Computed values

We ran PBEsol on YAlO3 (R-3c) and found that its ΔE relative to R32 is -221.4 meV per atom.
When KBe2BO3F2 (R32) (relaxed from C2) is calculated with rSCAN (remark: doubtful: it includes the strain energy of another functional's geometry), the ΔE relative to R32 is -0.010 meV per atom.
We ran PBE+U on VAlO3 (Pnma) (remark: doubtful: it includes the strain energy of another functional's geometry) and found that its ΔE relative to R32 is -91.18 meV per atom.
We ran SevenNet-l3i5+D3(BJ) (machine-learned potential) on orthorhombic perovskite CdSnO3 and found that its ΔE relative to R32 is -33.14 meV per atom.